First-principles data

* Ga2Al3As4Sb [Imm2]: PBEsol (remark: without LO-TO splitting) highest optical phonon frequency at Γ 371 cm⁻¹
* In3BN2As2 [Cm, monoclinic]: PBEsol density of electronic states g(E) within roughly 0.2 eV on either side of the Fermi level 0.128 states/eV per atom